r2SCAN meta-GGA gives Ca2ScPaN4 (P2/m) an electron density of states mass of 0.67 m_e, an effective density of conduction states at 300 K of 1.4e+19 per cm³, a distance to the next conduction band of 0.95 eV, a hole mass of 1.1 m_e, a hole density of states mass of 1.2 m_e and an effective density of valence states at 300 K of 3.4e+19 per cm³.